Calculated properties

When Pb3Zn3Se5Te in P3m1 is calculated with DFT (r2SCAN), the calculated density is 6.000 g/cm³, the ⟨d_NN⟩ is 2.632 Å, the a is 4.169 Å, the c-axis lattice parameter is 24.65 Å and the ⟨d⟩ from the Pb site to its 4 NNs is 2.971 Å.
When CsKLi2Cl4 in Cmmm is calculated with DFT (r2SCAN) (remark: doubtful), the orientationally averaged effective hole mass (harmonic average) is 1.529 m_e.
When HfTaNb2Ge2 in I4mm is calculated with DFT (r2SCAN), the average volume per atom is 17.7 A^3/atom.
When Sc6S2Se2Te5 in C2/m is calculated with r²SCAN+D3(BJ), the mean first-shell distance at the Sc site is 2.782 Å.
When magnesia in P3m1 (+1.2% shear strain between [1-100] and [11-20]) is calculated with r²SCAN+D4, the calculated band-gap energy is 4.28 eV. When unstrained MgO (phase not stated) is measured, the band gap is 7.8 eV (bulk value, approximate).
We ran DFT (r2SCAN) on BiAlO3 in Cm and found that its highest zone-center phonon frequency of the computed cell is 763.3 cm⁻¹.
When MgCu2SiS2Te2 in C2 is calculated with DFT (PBEsol), the θ_D from elastic constants is 270.6 K.
We ran rev-vdW-DF2 on ZrSSe in P63mc and found that its average volume per atom is 24.3 A^3/atom.
When Na3TaSSe3 in R3m (on the lattice of Ag3TaSSe3) is calculated with hybrid DFT (HSE06), the calculated direct gap E_g,dir is 3.756 eV.
We ran HSEsol on Cu3Au-type Mn3Ge (+1% biaxial strain in the (001) plane) (remark: doubtful) and found that its lowest Γ-point phonon frequency excluding acoustic modes (imaginary reported as negative) is 152.6 cm⁻¹.
When ordered CsZnAs0.5P0.5 in C2/m is calculated with MACE-MPA-0 (machine-learned potential), the heat of formation is -0.42 eV per atom.
When ZnInGaTe4 in I-4 is calculated with rev-vdW-DF2, the highest zone-center phonon frequency of the computed cell is 177.5 cm⁻¹.
We ran DFT (PBEsol) on ordered In0.2Al0.8P0.8Sb0.2 in R3m and found that its polycrystalline shear modulus in the Voigt-Reuss-Hill approximation is 38.11 GPa, its Hill Young's modulus E_H is 97.48 GPa, its elastic tensor component C11 is 131.2 GPa, its elastic tensor component C12 is 47.37 GPa and its elastic tensor component C13 is 40.26 GPa.
When Zn6ZrO8 in Fm-3m is calculated with DFT (r2SCAN), the average volume per atom is 10.7 A^3/atom.
We ran mBEEF on ScHfRh2 in Fm-3m and found that its heat of formation is -1.04 eV per atom.
When MgHf2Rh in P4mm (at 6 GPa) is calculated with CHGNet 0.3.0 (machine-learned potential), the lowest Γ-point phonon frequency excluding acoustic modes (imaginary reported as negative) is 63.75 cm⁻¹.
We ran hybrid DFT (HSE06) on ordered Ge0.25Sn0.5Si0.25 in Cm and found that its heat of formation is 0.20 eV per atom.
When BeZnSe2 in P-4m2 is calculated with HISS, the calculated band-gap energy is 3.90 eV.
We ran PBE0 on zinc-blende indium(III) nitride and found that its calculated band-gap energy is 1.09 eV. Experimentally, InN (F-43m) has a band gap of 0.61 eV (zincblende, direct).
We ran hybrid DFT (HSE06) on MgHg2Be2S5 in Imm2 and found that its calculated band-gap energy is 1.79 eV.
When La3O4Cl in P4/mmm is calculated with DFT (PBEsol) (remark: doubtful), the orientationally averaged effective hole mass (harmonic average) is 1.849 m_e.
We ran PET-OMAD-S (machine-learned potential) on ordered Ge0.625Si0.375 in R3m (+2.4% uniaxial strain along [11-20]) (remark: without LO-TO splitting) and found that its highest optical phonon frequency at Γ is 393 cm⁻¹.
We ran DFT (PBEsol) on Cd3ZnSeTe3 in R3m and found that its average volume per atom is 31.0 A^3/atom.
When molybdenum mononitride in P63/mmc (-2.4% biaxial strain in the (10-10) plane) is calculated with optB88-vdW, the density of states N(E) averaged over approximately E_F ± 0.2 eV is 0.379 states/eV per atom.